According to r2SCAN+rVV10, Nd2USe5 (Pnma) has an average Bader volume of Nd of 19.6 Å^3, an average Bader volume of U of 20.0 Å^3 and an average Bader volume of Se of 29.1 Å^3.
At the r²SCAN level, Ca5Rh2Ag2 (Cmce) shows an average Bader volume of Ca of 15.3 Å^3, an average Bader volume of Rh of 35.7 Å^3 and an average Bader volume of Ag of 40.5 Å^3.
At the r²SCAN level, SrCu2Ag3 (P6/mmm) shows an average Bader volume of Sr of 19.6 Å^3, an average Bader volume of Cu of 16.1 Å^3 and an average Bader volume of Ag of 21.4 Å^3.
At the r²SCAN level, Na4LiIO6 (C2/m) shows an average Bader volume of Na of 7.9 Å^3, an average Bader volume of Li of 3.5 Å^3, an average Bader volume of I of 8.6 Å^3 and an average Bader volume of O of 16.0 Å^3.
According to r²SCAN, AlPaTiO6 (P-31c) has an average Bader volume of Al of 3.1 Å^3, an average Bader volume of Pa of 15.6 Å^3, an average Bader volume of Ti of 6.7 Å^3 and an average Bader volume of O of 12.8 Å^3.
At the r²SCAN level, Ag3Zn (Pmmn) shows an average Bader volume of Ag of 17.4 Å^3 and an average Bader volume of Zn of 13.7 Å^3.
According to r2SCAN+rVV10, C17H12Cl5N4Re (P-1) has an average Bader volume of Re of 12.1 Å^3, an average Bader volume of C of 10.5 Å^3, an average Bader volume of N of 12.7 Å^3, an average Bader volume of H of 6.3 Å^3 and an average Bader volume of Cl of 30.7 Å^3.
According to r2SCAN+rVV10, BaYbCdP2 (Cmc21) has an average Bader volume of Ba of 28.2 Å^3, an average Bader volume of Yb of 16.6 Å^3, an average Bader volume of Cd of 20.7 Å^3 and an average Bader volume of P of 31.2 Å^3.
At the r²SCAN level, KAuS5 (Ibam) shows an average Bader volume of K of 21.8 Å^3, an average Bader volume of Au of 26.7 Å^3 and an average Bader volume of S of 26.2 Å^3.
At the r²SCAN level, Pd4Pt3Au (C2/m) shows an average Bader volume of Pd of 14.2 Å^3, an average Bader volume of Pt of 16.5 Å^3 and an average Bader volume of Au of 16.6 Å^3.
At the r2SCAN+U level, Cd2Mn3O8 (C2/m) shows an average Bader volume of Cd of 14.9 Å^3, an average Bader volume of Mn of 6.7 Å^3 and an average Bader volume of O of 12.1 Å^3.
At the r²SCAN level, La2Ni3Ga (P63/mmc) shows an average Bader volume of La of 22.4 Å^3, an average Bader volume of Ni of 18.8 Å^3 and an average Bader volume of Ga of 20.5 Å^3.
According to r²SCAN, LiRh(CO3)2 (R-3) has an average Bader volume of Li of 3.1 Å^3, an average Bader volume of Rh of 11.7 Å^3, an average Bader volume of C of 2.8 Å^3 and an average Bader volume of O of 11.8 Å^3.
At the r²SCAN level, K2TlCd2F7 (I4/mmm) shows an average Bader volume of K of 20.8 Å^3, an average Bader volume of Tl of 28.4 Å^3, an average Bader volume of Cd of 13.5 Å^3 and an average Bader volume of F of 16.1 Å^3.
According to r²SCAN, Ti3InC2 (P63/mmc) has an average Bader volume of Ti of 9.3 Å^3, an average Bader volume of In of 25.7 Å^3 and an average Bader volume of C of 13.3 Å^3.
According to r2SCAN+U, NaNiP3O9 (R3) has an average Bader volume of Na of 10.3 Å^3, an average Bader volume of Ni of 8.7 Å^3, an average Bader volume of P of 2.9 Å^3 and an average Bader volume of O of 16.5 Å^3.
According to r²SCAN, Ga7Sn (Fm-3m) has an average Bader volume of Ga of 18.9 Å^3 and an average Bader volume of Sn of 22.7 Å^3.
According to r²SCAN, Ba2Au5Al5 (Amm2) has an average Bader volume of Ba of 26.4 Å^3, an average Bader volume of Au of 31.2 Å^3 and an average Bader volume of Al of 9.7 Å^3.
At the r2SCAN+U level, Li2SrNpBr8 (P-1) shows an average Bader volume of Li of 4.0 Å^3, an average Bader volume of Sr of 20.2 Å^3, an average Bader volume of Np of 19.6 Å^3 and an average Bader volume of Br of 43.7 Å^3.
At the r²SCAN level, K3Cd2OsO6 (C2/m) shows an average Bader volume of K of 17.4 Å^3, an average Bader volume of Cd of 15.2 Å^3, an average Bader volume of Os of 11.1 Å^3 and an average Bader volume of O of 13.3 Å^3.
According to r²SCAN, BaGe2 (P4332) has an average Bader volume of Ba of 28.4 Å^3 and an average Bader volume of Ge of 27.6 Å^3.
According to r²SCAN, Y2NiRu3 (R-3m) has an average Bader volume of Y of 14.3 Å^3, an average Bader volume of Ni of 15.1 Å^3 and an average Bader volume of Ru of 19.4 Å^3.
According to r²SCAN, Rb2SnO2 (P-1) has an average Bader volume of Rb of 27.6 Å^3, an average Bader volume of Sn of 32.0 Å^3 and an average Bader volume of O of 18.0 Å^3.
At the r²SCAN level, CdSnGeAsP (P1) shows an average Bader volume of Cd of 22.1 Å^3, an average Bader volume of Sn of 24.9 Å^3, an average Bader volume of Ge of 20.9 Å^3, an average Bader volume of As of 27.2 Å^3 and an average Bader volume of P of 25.6 Å^3.